First-principles data

r2SCAN run on amorphous 5:1:6 indium-gallium-zinc oxide, Zn atom (bonded to 4 O; to 5 O without the defect; 2.03 Å from the defect) at an O vacancy (charge +2; the missing O was bonded to 1 In, 1 Ga and 2 Zn; nearest metals Zn at 2.0 Å, Ga at 2.1 Å, In at 2.3 Å, Zn at 2.8 Å and Zn at 3.0 Å) (remark: not checked against measurements; a learned potential made the glass; without the cell's charged background, about 0.2 eV higher per unit of positive charge; with the core hole its sign may differ) finished: Zn 1s binding energy shift without final-state effects, relative to the Zn average in the defect-free film = 0.83 eV, defect-induced initial-state shift in the Zn 1s binding energy of the same atom = 0.82 eV
r2SCAN+rVV10 run on NH2/NH-terminated amorphous Si3N4 (4.3 NH2/nm², 4.3 NH/nm²), reaction N-H* + HfCp2Cl2 → N-Hf(C5H5)2Cl* + HCl (HfCp2Cl2 = dichlorobis(cyclopentadienyl)hafnium) at a full inhibitor layer of acetic acid (bound by AcOH + NH2* → C2H3O2* + NH3; 4.3 per nm²), less one molecule per cell,, 1.16 nm² cell (remark: one patch of a glass that a learned potential made; the slab has a lower form) finished: interatomic distance between the reacting hafnium and nitrogen atoms at the transition state = 2.22 Å, interatomic distance between the reacting nitrogen and hydrogen atoms at the transition state = 1.56 Å, interatomic distance between the reacting hafnium and chlorine atoms at the transition state = 3.85 Å, interatomic distance between the reacting hydrogen and chlorine atoms at the transition state = 1.45 Å
HSE06 run on Hf2InC MAX phase, r2SCAN structure finished: ⟨v_F⟩ = 8.35 ×10⁵ m/s
r2SCAN-D4//ωB97X-D3(BJ) run on gaseous Ta(iPr)Cl4, name: tetrachloro(isopropyl)tantalum (remark: not checked against measurements) finished: IE_v = 9.55 eV, AIE = 8.15 eV, VEA = 1.69 eV, adiabatic electron affinity = 1.96 eV, vertical detachment energy of the anion = 2.20 eV
RPBE//rev-vdW-DF2 run on reaction Mo((CH3)3CN)(N(CH3)2)2* → Mo((CH3)3CN)(N(CH3)2)* + N(CH3)2* on Mo(321) (remark: this method puts whole depositions too far uphill; a ligand is bound by another atom than usual) finished: energy change of the surface reaction, each species adsorbed on its own = -1.74 eV
r2SCAN+rVV10//rev-vdW-DF2 run on CH3C_ads → CH3_ads + C_ads on Ni2Si(100) (δ phase, Ni surface termination, Miller indices for b < a < c) (remark: not checked against measurements) finished: energy change of the surface reaction, each species adsorbed on its own = 0.70 eV
B3LYP-D4/C-PCM run on second transition state in the aqueous oxidation of the Si-Ge bond of SiH2(OH)-Ge(GeH3)3 (a cluster model of SiGe) by HO2⁻, 3 further explicit waters, etchant at 1 mol/L, multistep oxidation; at this point: Ge-O forms, Si-Ge breaks, O-O breaks and H transfer finished: silicon–germanium separation along the bond to the leaving group = 2.636 Å, imaginary frequency magnitude = 387 cm^-1
r2SCAN run on tetragonal (P42/nmc) ZrO2 with Nb on 12.5% of the cation sites and N on 6.25% of the anion sites, stress-free, one quasi-random Zr28Nb4O60N4 cell (remark: not checked against measurements; the tetragonal cell is distorted, and is tetragonal only on average) finished: mean high-frequency relative permittivity = 5.42
PBEsol run on Gd–Ga co-doped polar o-phase ZrO2 (Pca2_1) with Gd on 6.25% and Ga on 6.25% of cation sites, compensated by vacancies on 3.12% of O sites, stress-free, one quasi-random Zr28Gd2Ga2O62 cell, single domain, axis 1 the long one and 3 along the polarization as counted from fluorite (remark: not checked against measurements) finished: stiffness tensor element c11 = 305 GPa, stiffness tensor element c22 = 316 GPa, stiffness tensor element c33 = 353 GPa, stiffness tensor element c23 = 119 GPa, stiffness tensor element c13 = 104 GPa, stiffness tensor element c12 = 125 GPa
r2SCAN ΔSCF run on 4H-SiC [P63mc], C on Si's site next to O on C's site, 4H polytype, charge +2, on the Si site with 4 C at 1.88 to 1.89 Å and the C site with 4 Si at 1.88 to 1.90 Å, atom: C with 3 C at 1.52 to 1.53 Å, part of the defect (remark: such values missed their lab check; less sure, as charge may have moved towards the hole) finished: ΔE_B(C 1s) relative to the perfect-crystal C site average = 4.00 eV, ΔE_B(C 1s) due to final-state effects (vs. site-averaged C in the pristine host) = -0.63 eV
HSE06 on r2SCAN geometries run on In2O3 (cubic, Ia-3) with 6.25% Ti occupancy of the In sublattice (1.9×10²¹ cm⁻³), periodic array of neutral dopants, site beside 6 O, at the undoped r2SCAN lattice, site symmetry 2, no spin-orbit coupling (remark: this method missed its lab check; another form is close in energy, and other methods may prefer it) finished: calculated band-gap change ΔE_g for jellium electron doping of the pure host to the same carrier concentration = -0.203 eV, optical bandgap increase of the undoped host with as many excess electrons in a homogeneous neutralizing background = 1.597 eV, optical effective mass of the undoped host with the same number of electrons added in a jellium background = 0.428 m₀, unscreened plasma frequency of the undoped host with the same number of electrons in a jellium background = 2.48 eV
r2SCAN+rVV10 run on Mo adatom on free-standing 1H-WSe2 monolayer with a WSe_3 vacancy cut from the upper face, one W removed with three of its Se neighbours (remark: this method missed its lab check) finished: E_bind at the most favourable binding site, free-atom reference, positive when bound = 6.72 eV, energy of the transition state for crossing the sheet, with the free atom as zero = -5.42 eV, E_f at the lowest-energy site (μ_Mo = bulk Mo) = -0.73 eV, transition-state energy for passing through the sheet, relative to bulk Mo = 0.57 eV, ΔE at the most stable site, relative to an adatom on the defect-free sheet = -6.00 eV, relative energy of the pass-through transition state (zero: adatom on pristine sheet) = -4.70 eV
HSE06 + Boltzmann transport with a constant mean free path run on LiCaGe2 [Pnma], r2SCAN structure, axes b < a < c (remark: the same calculation in r2SCAN missed its lab check; so anisotropic that a polycrystal's value can lie far from the mean) finished: ordinary R_H at 295 K (H ∥ a, low-field limit, negative if electron-like) = 4.51 ×10⁻¹⁰ m³/C, ordinary low-field Hall coefficient R_H for B ∥ b at 295 K (negative for electrons) = 11.5 ×10⁻¹⁰ m³/C, low-field ordinary R_H (295 K, H ∥ c) = 6.88 ×10⁻¹⁰ m³/C, ordinary R_H at 295 K (low-field limit, directional average, negative if electron-like) = 7.63 ×10⁻¹⁰ m³/C
RPBE//rev-vdW-DF2 run on reaction CH3CNC* + O* → CH2CNC* + OH* on the Ru(0001) surface (remark: not checked against measurements) finished: energy change of the surface reaction, each species adsorbed on its own = 0.56 eV
LAK on r2SCAN geometries run on a-InGaZnO4 (cooling rate 270 K/ps), O atom (bonded to 1 In, 1 Ga and 2 Zn; to 2 In, 1 Ga and 1 Zn without the defect; 3.87 Å from the defect) at interstitial H (charge +1; as a hydroxyl; nearest metals Zn at 2.4 Å, Zn at 2.5 Å, Zn at 2.6 Å, Ga at 2.6 Å and In at 2.6 Å) (remark: such values missed their lab check; a learned potential made the glass; the sign means little, as η is near 1) finished: ¹⁷O quadrupole coupling C_Q (eQV_zz/h) = -2.50 MHz
r2SCAN+rVV10 run on chlorinated monoclinic HfO2(-111) surface at a Cl coverage of 9.2 nm⁻², reaction Hf* + Cl* + Htfac(g) → Hf(tfac)* + HCl(g) (tfac = trifluoroacetylacetonate) at a top Hf atom (originally bonded to 4 O and 3 Cl), 1.31 nm² cell (remark: not checked against measurements; includes the strain of a crowded layer; may include a rearrangement of the surface) finished: reaction energy of ligand uptake = -0.95 eV
optB88-vdW//rev-vdW-DF2 run on fragmentation of surface-bound CNH into surface-bound NH and a carbon adatom on the silicon-terminated (011) face of MnP-type RhSi (axes chosen so that b < a < c) (remark: the same calculation in rev-vdW-DF2 missed its lab check; the barrier may be too low, as DFT didn't follow the whole path) finished: forward barrier E_a,fwd, referenced to the adsorbed reactant = 2.32 eV
r2SCAN run on Cl on O's site in amorphous In-Ga oxide (In:Ga = 3:1), at an O site originally bonded to Ga at 1.97 Å, In at 2.12 Å, In at 2.19 Å, In at 2.32 Å, Fermi level at the conduction band minimum, against ½Cl2 and ½O2 (remark: a learned potential made the glass; not checked against measurements; one site in one model; in a larger cell the conduction band may take its electrons; includes a lasting rearrangement of the glass) finished: energy of formation for charge state -1 = 3.49 eV
r2SCAN + a Boltzmann size-effect model run on Ti2AlN [P6_3/mmc], (11-20) top surface, current in that plane and perpendicular to [1-100], single crystal with fully diffuse surfaces (remark: not checked against measurements; its bulk resistivity comes from a calculation that missed its lab check) finished: 295 K resistivity of a square nanowire, 5 nm × 5 nm cross-section = 40.7 micro-ohm cm, 295 K resistivity of a square nanowire, 10 nm × 10 nm cross-section = 33.1 micro-ohm cm, 295 K resistivity of a square nanowire, 20 nm × 20 nm cross-section = 28.7 micro-ohm cm
r2SCAN run on HfZrO4 [Pc], C_O-V_O, polar orthorhombic phase, Hf and Zr in alternate (001) planes, charge +2, on the O site with 2 Hf at 2.04 to 2.14 Å and 1 Zr at 2.17 Å and the O site with 2 Zr at 2.03 to 2.16 Å and 1 Hf at 2.13 Å (remark: such values missed their lab check, which had only other elements) finished: initial-state Zr 3d core-level shift ΔE_B with respect to the perfect crystal for the atom at 2.4 Å from the defect centre = -0.27 eV, initial-state Zr 3d core-level shift ΔE_B with respect to the perfect crystal for the atom at 3.6 Å from the defect centre = 0.35 eV, initial-state Zr 3d core-level shift ΔE_B with respect to the perfect crystal for the atom at 3.8 Å from the defect centre = 0.28 eV
scalar-relativistic LDA run on isolated system of one neutral calcium atom and one neutral arsenic atom, lowest electronic state found, relative to the separate atoms (remark: not checked against measurements) finished: two-body interaction energy at 1.1 Å separation = 71.69 eV, two-body interaction energy at 1.2 Å separation = 46.23 eV, two-body interaction energy at 1.3 Å separation = 29.89 eV, two-body interaction energy at 1.4 Å separation = 19.42 eV, two-body interaction energy at 1.5 Å separation = 12.64 eV, two-body interaction energy at 1.6 Å separation = 8.002 eV
PBEsol run on polar orthorhombic (Pca21) HfO2 with La on 6.25% of the cation sites and Mo on 3.12% of the cation sites, stress-free, one quasi-random Hf29La2MoO64 cell, uniform polarization reversal through the tetragonal structure (remark: the same calculation in r2SCAN+rVV10 missed its lab check; real films switch at far lower fields) finished: intrinsic E_c from the steepest slope of the path (forward) = 10.9 MV/cm, ideal coercive field from the steepest point of the switching energy profile, backward = 13.1 MV/cm
rev-vdW-DF2 run on Si(111), with one OH on each top Si atom, band of the Si-O stretch of OH bonded to Si (mixed with the motion of the slab's own bonds; one mode per cell), 1.2 nm² cell (remark: an idealized termination) finished: harmonic frequency = 822 cm^-1
scalar-relativistic r2SCAN run on an isolated pair of neutral Cu and Ir atoms, lowest electronic state found, the interaction energy over the bare nuclei's repulsion (remark: not checked against measurements) finished: Coulomb screening function at an internuclear distance of 0.35 Å = 0.0852, Coulomb screening function at an internuclear distance of 0.4 Å = 0.0659, Coulomb screening function at an internuclear distance of 0.45 Å = 0.0520, Coulomb screening function at an internuclear distance of 0.5 Å = 0.0415, Coulomb screening function at an internuclear distance of 0.6 Å = 0.0264, Coulomb screening function at an internuclear distance of 0.7 Å = 0.0166
HSE06 ΔSCF on r2SCAN geometries run on bixbyite In2O3 [Ia-3], V_In-H_i, charge -2, on the In site with 6 O at 2.13 to 2.23 Å, atom: In with 6 O at 2.08 to 2.26 Å, 3.3 Å from the defect (remark: such values missed their lab check, which had only other elements) finished: In 3d core-level shift relative to the same site in the perfect crystal = -1.02 eV, ΔE_B(In 3d) relative to the perfect-crystal In site average = -1.07 eV
rev-vdW-DF2 on r2SCAN+rVV10 geometries run on hydrogenated amorphous silicon nitride (SiN:H) with 20% H (modelled as Si44N62H26), reaction Si-N + CH3OH → Si-OCH3 + H-N of one molecule with one Si-N bond, mean over 3 typical bonds (remark: barely checked against measurements; the glass is a bond-switching model; probably about 0.2 eV too low, to judge by coupled cluster on molecules; many such bonds gave no path; at some sites the attacked bond doesn't fully break; a higher saddle may lie on the way; at some sites it includes the molecule's move from another atom, where it may react more easily) finished: activation energy relative to the molecule's lowest-energy state next to the bond = 1.76 eV
HSE06 run on Mg and Si co-doped wurtzite GaN (4.17% and 4.17% of cation sites, respectively), stress-free, one quasi-random Ga44Mg2Si2N48 cell, single domain (remark: not checked against measurements) finished: piezoelectric stress constant e33 = 0.80 C/m2, piezoelectric stress constant e31 = -0.42 C/m2, piezoelectric stress constant e15 = -0.30 C/m2, e31,f = -0.62 C/m2
ωB97M-V/SMD//B3LYP-D4 run on first transition state in the aqueous cleavage of the Si-Si bond of SiH2(OH)-Si(SiH3)3 (a cluster model of silicon) by HF2⁻, 3 further explicit waters, etchant at 1 mol/L, associative path; at this point: Si-F forms and 2 H transfers finished: Wiberg bond index (WBI) for the Si-Si bond to the departing group = 0.91, intrinsic atomic orbital (IAO) charge on the Si center = 0.93 e, IAO charge q(Si) of the leaving atom = -0.22 e, Wiberg bond order of the Si–F bond being formed = 0.20
r2SCAN with HSE06 band edges run on GeSi3 [P-4m2], Pt_Ge, an ordered alloy (remark: such peaks were too low in GaN; this method missed its lab check on levels) finished: E_em (radiative e⁻ capture, initial charge +1) = 0.53 eV
r2SCAN+rVV10 run on amorphous Al2O3 with a surface F coverage of 7.2 nm⁻², etch step HCl(g) → Cl (on 1 Al) + H (on 1 O) (HCl splitting its H-Cl bond, starting over Al and O), 1.11 nm² cell (remark: one patch of a glass that a learned potential made; the surface is metastable, as it has a lower form; charges from the smooth valence density) finished: Bader charge on the reacting O in the TS = -1.57 e, Bader charge on the reacting Al in the TS = 2.52 e, Bader charge on the reacting Cl in the TS = -0.55 e, Bader charge on the reacting H in the TS = 0.48 e
ωB97M-V//ωB97X-D3(BJ) run on the gas-phase dissociative ionization e⁻ + GeH(OH)2 → Ge(OH)2 + H⁺ + 2 e⁻ (remark: not checked against measurements) finished: thermochemical threshold at 0 K = 14.46 eV
r2SCAN+rVV10 run on MeCHO adsorbed on amorphous SiO2 with 4.1 F per nm², coverage 0.69 per nm², reacted: its O on 1 Si, 1 of its C on 1 O, inserted into a surface bond, and in the surface 1 Si-O bond opened (remark: not checked against measurements; one small patch, and a learned potential made the glass; the surface is metastable, as it has a lower form; other products may be lower) finished: adsorption energy of the reacted state relative to the gas-phase molecule (negative if exothermic) = -1.12 eV